r2SCAN predicts that Y₄AlN₃ (P6₃/mmc, hexagonal) has an average volume of yttrium atoms by Bader partitioning of 14.4 Å³, an average volume of aluminum atoms by Bader partitioning of 33.3 Å³ and an average volume of nitrogen atoms by Bader partitioning of 16.3 Å³.

r2SCAN predicts that the 121Sb Mössbauer resonance in Pd₃Ag₂Sb₂ (R-3m, rhombohedral) has an isomeric shift of Sb referred to InSb of -0.57 mm/s, a quadrupolar coupling constant at the Sb nucleus of -3.68 mm/s, a V_zz(Sb) of 8.40 ×10²¹ V/m² and a quadrupole asymmetry parameter for antimony of 0.00.

r²SCAN+rVV10 gives Rb3Ce2SnS6 (C2/m) an average Bader charge of Rb of 0.80 e, an average Bader charge of Ce of 1.95 e, an average Bader charge of Sn of 1.08 e and an average Bader charge of S of -1.23 e.

r2SCAN gives PdAuGe₂ (P-3m1, trigonal) a C_abs/V of a small sphere in water (400–700 nm) of 17 μm²/μm³ and a C_abs/V of a small sphere in water (700–1350 nm) of 3.5 μm²/μm³.

r2SCAN predicts that WNi4Pt4 (I4/mmm) has an average interband ε₂ between 800 and 2500 nm of 60.

r2SCAN gives LaFeRhP₂ (I-4m2, tetragonal) a La 5d PDOS at E_F (states/eV/La atom) of 0.71, a La 4f PDOS at E_F (states/eV/La atom) of 0.12, a Fe 3d PDOS at E_F (states/eV/Fe atom) of 1.22, a Rh 4d PDOS at E_F (states/eV/Rh atom) of 0.69 and a P 3p PDOS at E_F (states/eV/P atom) of 0.31.

r2SCAN predicts that NaUVO₆ (P2₁/c, monoclinic) has an effective mass of holes in the b direction of 2.4 mₑ, a hole effective mass at 2 degrees from the crystallographic a direction of 3.0 mₑ and a hole effective mass m_h* at 2° from the (001) normal of 6.2 mₑ.

r2SCAN gives Ca4Ni (Pm-3m) a number of electrons in occupied 3d states per Ni atom of 9.2 and a mean energy of the filled nickel 3d states measured from the Fermi level of -1.51 eV.

r2SCAN predicts that SrRhPtAl5 (Imm2) has a width of the hyperbolic region of 0.00 eV and an average interband ε₂ between 800 and 2500 nm of 36.

r²SCAN shifted to the HSE06 gap gives InAlO3 (P63/mmc) a direct optical absorption onset E_onset at 1 μm⁻¹ of 4.40 eV, a calculated onset energy in excess of the band gap E_g of 0.34 eV, a direct optical absorption onset E_onset at 10 μm⁻¹ of 5.53 eV, an optical absorption coefficient for vertical transitions at a wavelength of 589 nm of 0.00 per μm and an ideal solar cell efficiency η (thickness L = 0.5 μm, direct absorption) of 0.0 %.

HSE06 gives CoGaAlS₄ (P4₁22, tetragonal) a calculated E_g of 2.3 eV.

r2SCAN gives Y₄GaSbN (Cmcm, orthorhombic) an Y–N nearest-neighbor distance of 2.32 Å, an Y–Ga nearest-neighbor distance of 3.05 Å and an Y–Sb nearest-neighbor distance of 3.08 Å.

r²SCAN shifted to the HSE06 gap + spin-orbit coupling predicts that K₂Bi(CO₃)(PO₄) (P2₁/m, monoclinic) has a long-wavelength index of refraction of 1.68, an electronic dielectric constant of 2.81, an index of refraction at 589 nm of 1.71, a birefringence Δn at long wavelengths of 0.047, an optical birefringence at 589 nm of 0.055 and a constringence of 27.

r2SCAN gives Na3OsO4 (P2/c) a total magnetic moment per atom of 0.0 μ_B/atom.

r2SCAN gives Mg8GaSn2 (C2/m) an atomic volume of 22 Å³ per atom.

r2SCAN predicts that MgTa₃S₆ (P6₃22, hexagonal) has a Ta–S nearest-neighbor distance of 2.46 Å and a Mg–S nearest-neighbor distance of 2.56 Å.

r2SCAN predicts that Sr₂Cu₃P₄ (Ibam, orthorhombic) has an atomic volume of 18 Å³ per atom.

r2SCAN gives Cs₂FeCuH₆ (P-3m1, trigonal) an effective mass of electrons in the (001) plane of 4.2 mₑ and an electron effective mass m_e* along the c direction of 1.5 mₑ.

r2SCAN predicts that K₇(O₂)₆Cl (R-3, rhombohedral) has a calculated E_g of 0.6 eV.

r2SCAN predicts that SmNiGe₂ (Cmcm, orthorhombic) has a bulk modulus B_0 of 108 GPa.

r2SCAN predicts that Y₆GeC₂S₃ (C2/m, monoclinic) has a C46 of -5.5 GPa.

r2SCAN predicts that ZrNiPdZn (F-43m) has a CIELAB lightness of 73, a color coordinate a* of -7, a color parameter b* of 1 and a colour coordinate C* (CIELAB) of 7.

r2SCAN predicts that Pd₂SnBi (Pbcm, orthorhombic) has an interband imaginary permittivity ε″ at 3 eV of 8.2 and an interband imaginary permittivity ε″ at 5 eV of 5.7.

r²SCAN+rVV10 predicts that La4PtAsS2 (P2/m) has a (ρλ)_max (worst transport axis) of 46.7 ×10⁻¹⁶ Ω m².

r2SCAN predicts that Y2ZnTiO6 (P21/c) has an average Bader charge of Y of 2.24 e, an average Bader charge of Zn of 1.36 e, an average Bader charge of Ti of 2.31 e and an average Bader charge of O of -1.36 e.

r2SCAN gives Hf₄GaGe₇ (I-4m2, tetragonal) an E_form of -0.5 eV/atom.

r2SCAN gives Mg₄Cu₂Ga₅ (P2/m, monoclinic) an interband imaginary permittivity ε″ at 3 eV of 9.5 and an interband imaginary permittivity ε″ at 5 eV of 3.1.

r2SCAN predicts that NiSnAs (P2₁/c, monoclinic) has a Ni–As nearest-neighbor distance of 2.34 Å and a Ni–Sn nearest-neighbor distance of 2.60 Å.

r2SCAN predicts that NdP₃O₉ (neodymium metaphosphate) (C222₁, orthorhombic) has a CBM effective mass of 0.60 mₑ.

r2SCAN predicts that Mg(BF₄)F (C2/c, monoclinic) has an average Bader charge of Mg of 1.81 e, an average Bader charge of B of 2.53 e and an average Bader charge of F of -0.87 e.

r2SCAN predicts that BaNbVO₆ (P3, trigonal) has an average Bader charge of Ba of 1.71 e, an average Bader charge of Nb of 2.79 e, an average Bader charge of V of 2.34 e and an average Bader charge of O of -1.14 e.

r2SCAN predicts that TlBS₃ (P2₁/c, monoclinic) has an average Bader charge of Tl of 0.68 e, an average Bader charge of B of 1.63 e and an average Bader charge of S of -0.77 e.